compound; symmetry; functional; result
Nb2Cu2B; P-1; r2SCAN; "D_calc 8.38 g/cm³; atomization energy per atom 5.67 eV atom⁻¹; electronic density of states at the Fermi level N(EF) 0.415 per eV per atom"
MgVCrCuZnSn; No. 12; r2SCAN; "D_calc 6.46 g/cm³; E_compound − E_competing phases 104 meV atom⁻¹; atomization energy per atom 3.14 eV atom⁻¹; electronic density of states at the Fermi level N(EF) 0.18 per eV per atom"